| Compound | Space group | Case | Method | Remark | Calculated band gap [eV] |
|---|---|---|---|---|---|
| PtTa2Te6 | P-1, No. 2 | - | rev-vdW-DF2 | doubtful: it relaxed to a cell whose proportions differ from the given one's by over 8% | 0.0 |
| Ca2ZnNSb | P21/m, No. 11 | (100) in-plane biaxial strain of +1%, no out-of-plane cell relaxation | HSE | - | 0.9 |
| MoRu8 | I4/mmm | - | HSE | - | 0.0 |
| Rh8Li3ZnGe4 | I4/mmm, No. 139 | - | GAM | - | 0.0 |